Computed values

CsPbLaF6 (space group #44), element: F
functional: r2SCAN-L
slope of σ(¹⁹F) vs ΔV/V: 1.43 ppm per %
largest ¹⁹F CSA span (Ω): 171 ppm